Calculated properties

* rutile tin dioxide, gap: G0W0, wavelength: 589, thickness: 500: r2SCAN with independent particles and G0W0's gap spread of the onset of absorption between polarisations 0.65 eV, absorption coefficient at 589 nm 0.00 per μm, limiting solar efficiency of a film 500 nm thick 0.0 %, electronic permittivity by independent particles 3.63, Abbe number 38.0 [measured: electronic permittivity = 4 (rutile, directional average)]
* Ca3SbN [#221], gap: HSE06, wavelength: 589, thickness: 500: r2SCAN with independent particles and HSE06's gap spread of the onset of absorption between polarisations 0.00 eV, absorption coefficient at 589 nm 5.24 per μm, limiting solar efficiency of a film 500 nm thick 31.6 %, electronic permittivity by independent particles 8.11
* Rb2LiPO4 [#36], gap: HSE06, wavelength: 589, thickness: 500: r2SCAN+rVV10 with independent particles and HSE06's gap spread of the onset of absorption between polarisations 0.13 eV, absorption coefficient at 589 nm 0.00 per μm, limiting solar efficiency of a film 500 nm thick 0.0 %, electronic permittivity by independent particles 2.50, Abbe number 77.2
* Hg3In2Se6 [#5], gap: HSE06, wavelength: 589, thickness: 500: r2SCAN with independent particles and HSE06's gap spread of the onset of absorption between polarisations 0.10 eV, absorption coefficient at 589 nm 8.46 per μm, limiting solar efficiency of a film 500 nm thick 29.5 %, electronic permittivity by independent particles 8.10
* Gd2HgS4 [Fd-3m], gap: HSE06, wavelength: 589, thickness: 500: r2SCAN with independent particles and HSE06's gap spread of the onset of absorption between polarisations 0.01 eV, absorption coefficient at 589 nm 2.61 per μm, limiting solar efficiency of a film 500 nm thick 29.2 %, electronic permittivity by independent particles 6.51
* Hg2GeSe4 [#82], gap: HSE06, wavelength: 589, thickness: 500: r2SCAN+rVV10 with independent particles and HSE06's gap spread of the onset of absorption between polarisations 0.08 eV, absorption coefficient at 589 nm 6.21 per μm, limiting solar efficiency of a film 500 nm thick 31.1 %, electronic permittivity by independent particles 9.01
* Mg2Si2As3P [#5], gap: HSE06, wavelength: 589, thickness: 500: r2SCAN with independent particles and HSE06's gap spread of the onset of absorption between polarisations 0.23 eV, absorption coefficient at 589 nm 0.01 per μm, limiting solar efficiency of a film 500 nm thick 6.8 %, electronic permittivity by independent particles 8.37
* MgBeSe2 [#122], gap: HSE06, wavelength: 589, thickness: 500: r2SCAN with independent particles and HSE06's gap spread of the onset of absorption between polarisations 0.06 eV, absorption coefficient at 589 nm 0.00 per μm, limiting solar efficiency of a film 500 nm thick 0.0 %, electronic permittivity by independent particles 4.96, Abbe number 21.0
* SrPbLa8Si6O26 [#143], gap: HSE06, wavelength: 589, thickness: 500: r2SCAN with independent particles and HSE06's gap spread of the onset of absorption between polarisations 0.01 eV, absorption coefficient at 589 nm 0.00 per μm, limiting solar efficiency of a film 500 nm thick 0.0 %, electronic permittivity by independent particles 3.45, Abbe number 48.3
* Ti4SnO10 [#2], gap: HSE06, wavelength: 589, thickness: 500: r2SCAN+rVV10 with independent particles and HSE06's gap spread of the onset of absorption between polarisations 0.23 eV, absorption coefficient at 589 nm 0.00 per μm, limiting solar efficiency of a film 500 nm thick 0.2 %, electronic permittivity by independent particles 5.41, Abbe number 18.6
* Mg4Hg4Si8P15N [#1], gap: own, wavelength: 589, thickness: 500: r2SCAN with independent particles and r2SCANh's gap spread of the onset of absorption between polarisations 0.07 eV, absorption coefficient at 589 nm 0.00 per μm, limiting solar efficiency of a film 500 nm thick 13.2 %, electronic permittivity by independent particles 9.13
* Tl3LaO6 [#11], gap: HSE06, wavelength: 589, thickness: 500: r2SCAN with independent particles and HSE06's gap spread of the onset of absorption between polarisations 0.43 eV, absorption coefficient at 589 nm 4.56 per μm, limiting solar efficiency of a film 500 nm thick 24.8 %, electronic permittivity by independent particles 6.04
* ScInS3 [#36], gap: HSE06, wavelength: 589, thickness: 500: r2SCAN with independent particles and HSE06's gap spread of the onset of absorption between polarisations 0.24 eV, absorption coefficient at 589 nm 0.00 per μm, limiting solar efficiency of a film 500 nm thick 4.1 %, electronic permittivity by independent particles 5.87, Abbe number 10.7
* Cu2GaAlTe4 [#82], gap: HSE06, wavelength: 589, thickness: 500: r2SCAN+rVV10 with independent particles and HSE06's gap spread of the onset of absorption between polarisations 0.05 eV, absorption coefficient at 589 nm 4.08 per μm, limiting solar efficiency of a film 500 nm thick 23.7 %, electronic permittivity by independent particles 9.03
* CdZnTe2 [I-42d], gap: HSE06, wavelength: 589, thickness: 500: r2SCAN with independent particles and HSE06's gap spread of the onset of absorption between polarisations 0.01 eV, absorption coefficient at 589 nm 3.33 per μm, limiting solar efficiency of a film 500 nm thick 25.3 %, electronic permittivity by independent particles 7.33
* Y3Sc2Ga3O12 (YSGG) [#230], gap: HSE06, wavelength: 589, thickness: 500: r2SCAN with independent particles and HSE06's gap spread of the onset of absorption between polarisations 0.00 eV, absorption coefficient at 589 nm 0.00 per μm, limiting solar efficiency of a film 500 nm thick 0.0 %, electronic permittivity by independent particles 3.62, Abbe number 47.3